Q: What does r²SCAN give for rhombohedral AlTi2C in R-3m, rhombohedral?
A: The intraband plasma frequency Ωp is 3.7 eV, the root-mean-square Fermi velocity is 0.50 ×10⁶ m/s, the sum of the spin-up and spin-down DOS at the Fermi energy is 0.30 per eV per atom, the electron–phonon mass-enhancement parameter λ is 0.19, the electron–phonon transport coupling constant λtr is 0.21 and the phonon energy at which the cumulative transport electron-phonon coupling reaches half its total is 32 meV.

Q: What does r²SCAN give for Lu3BC3 in Cmcm?
A: The intraband plasma frequency Ωp is 2.1 eV, the root-mean-square Fermi velocity is 0.46 ×10⁶ m/s, the sum of the spin-up and spin-down DOS at the Fermi energy is 0.11 per eV per atom, the electron–phonon mass-enhancement parameter λ is 0.20, the electron–phonon transport coupling constant λtr is 0.21 and the phonon energy at which the cumulative transport electron-phonon coupling reaches half its total is 41 meV.

Q: What does PBEsol+SOC give for trigonal Hg7Rb2 in P-3m1, trigonal?
A: The plasma frequency along the a axis is 4.2 eV and the Drude plasma energy ħω_p in the c direction is 3.7 eV.

Q: What does r²SCAN give for CsCl-type AgSc?
A: The intraband plasma frequency Ωp is 5.4 eV, the root-mean-square Fermi velocity is 0.57 ×10⁶ m/s, the sum of the spin-up and spin-down DOS at the Fermi energy is 0.68 per eV per atom, the electron–phonon mass-enhancement parameter λ is 0.40, the electron–phonon transport coupling constant λtr is 0.51 and the phonon energy at which the cumulative transport electron-phonon coupling reaches half its total is 7.2 meV.

Task: estimate the r²SCAN result for cubic Rh7Mg4As6 in Im-3m, cubic.
Answer: intraband plasma frequency Ωp 2.5 eV, root-mean-square Fermi velocity 0.34 ×10⁶ m/s, sum of the spin-up and spin-down DOS at the Fermi energy 0.33 per eV per atom, electron–phonon mass-enhancement parameter λ 0.33, electron–phonon transport coupling constant λtr 0.34 and phonon energy at which the cumulative transport electron-phonon coupling reaches half its total 18 meV

Task: estimate the PBEsol+SOC result for D022 Pd3Ta in I4/mmm, tetragonal.
Answer: intraband plasma frequency Ωp 4.4 eV, root-mean-square Fermi velocity 0.57 ×10⁶ m/s, sum of the spin-up and spin-down DOS at the Fermi energy 0.34 per eV per atom, electron–phonon mass-enhancement parameter λ 0.17, electron–phonon transport coupling constant λtr 0.18 and phonon energy at which the cumulative transport electron-phonon coupling reaches half its total 16 meV

Q: What does r²SCAN give for tetragonal PtSrSi3 in I4mm, tetragonal?
A: The plasma frequency along the a axis is 5.1 eV and the Drude plasma energy ħω_p in the c direction is 4.1 eV.

Q: What does PBEsol+SOC give for ZrPtCu4 in F-43m?
A: The intraband plasma frequency Ωp is 2.3 eV, the root-mean-square Fermi velocity is 0.34 ×10⁶ m/s, the sum of the spin-up and spin-down DOS at the Fermi energy is 0.23 per eV per atom, the electron–phonon mass-enhancement parameter λ is 0.14, the electron–phonon transport coupling constant λtr is 0.15 and the phonon energy at which the cumulative transport electron-phonon coupling reaches half its total is 13 meV.

Q: What does r²SCAN give for tetragonal RhSrGe3 in I4mm, tetragonal?
A: The intraband plasma frequency Ωp is 4.2 eV, the root-mean-square Fermi velocity is 0.63 ×10⁶ m/s, the sum of the spin-up and spin-down DOS at the Fermi energy is 0.34 per eV per atom, the electron–phonon mass-enhancement parameter λ is 0.45, the electron–phonon transport coupling constant λtr is 0.43 and the phonon energy at which the cumulative transport electron-phonon coupling reaches half its total is 14 meV.

Task: estimate the r²SCAN result for Ti5Ge3N in P63/mcm.
Answer: plasma frequency along the a axis 2.2 eV and Drude plasma energy ħω_p in the c direction 3.1 eV

Task: estimate the r²SCAN result for hexagonal Sn5Rh6B2 in P-62m, hexagonal.
Answer: intraband plasma frequency Ωp 3.5 eV, root-mean-square Fermi velocity 0.54 ×10⁶ m/s, ħω_ln 17 meV, α²F(ω)/ω-weighted RMS phonon energy 25 meV, electron-phonon coupling constant λ times mean square phonon energy 120 meV² and phonon energy at 50% of the integrated e-ph coupling strength λ 16 meV

Q: What does r²SCAN give for Sr2PdAuAs2 in P-6m2?
A: The intraband plasma frequency Ωp is 3.6 eV, the root-mean-square Fermi velocity is 0.79 ×10⁶ m/s, the ħω_ln is 12 meV, the α²F(ω)/ω-weighted RMS phonon energy is 16 meV, the electron-phonon coupling constant λ times mean square phonon energy is 58 meV² and the phonon energy at 50% of the integrated e-ph coupling strength λ is 12 meV.